Simulation summary

Task: estimate the DFT-PBEsol result for the band of the Si-H stretch of SiH bonded to Ge (one mode per cell) at the reacting site after the step SiH3* → SiH* + H2(g) (at two bonded surface atoms (Ge-SiH3 and Ge-H)) on otherwise H-covered Si(110) (1.3 nm² cell) (remark: the product may have lower forms).
Answer: ω_harm 1935 cm⁻¹

Task: estimate the r2SCAN+rVV10 result for a gain peak (mostly the skeletal bend at C bonded to three C and N) in the infrared difference spectrum (after less before, reacting groups only, field normal to the surface, 20 cm-1 line width) of the step O-H* + Mo(NtBu)2(NMe2)2 → O-Mo(NtBu)2(NMe2)* + HNMe2 on α-cristobalite SiO2(101) slab bearing 4.9 single silanols (≡Si-OH) per square nanometer of surface (1.6 nm² surface cell) (remark: such values missed their lab check in r2SCAN+rVV10; the product may have lower forms).
Answer: ω_harm 1230 cm⁻¹

Task: estimate the DFT-PBEsol result for the band of the rock of CH3 bonded to C (mixed with the twist of CH2 bonded to C and Zn; the higher in wavenumber of 2 such; one mode per cell) at the reacting site after the step O-H* + ZnEt2 → O-ZnEt* + C2H6 on OH-covered monoclinic HfO2(-111) (2.3 terminal OH nm⁻², 2.3 bridging OH nm⁻²) (1.3 nm² surface cell) (remark: such values missed their lab check in r2SCAN+rVV10; the product may have lower forms).
Answer: ω_harm 1197 cm⁻¹

Task: estimate the DFT (r2SCAN) result for the (H_i–Mg_Si) defect complex in β-silicon nitride (charge -1, C1 symmetry, local vibrational mode: the 3rd highest of 3 found about its light atoms, mostly of atoms other than the defect's H, in a phonon gap) (remark: its lab check passed, but had no case like this; further local modes may be missing; may lie within the host's longitudinal optical band).
Answer: harmonic vibrational wavenumber 767 cm⁻¹ and ν̃_harm (¹⁴N → ¹⁵N at an N 1.04 Å from the defect H) 755 cm⁻¹

Q: What does r2SCAN+rVV10 give for the band of the bend of OH bonded to two Al (the 3rd highest in wavenumber of 6 such; one mode per cell) on amorphous Al2O3 with 7.2 OH per nm² (1.1 nm² cell) (remark: such values missed their lab check in r2SCAN+rVV10; one small patch, and a learned potential made the glass)?
A: The ω_harm is 992 cm⁻¹ and the harmonic band position after H → D exchange is 750 cm⁻¹.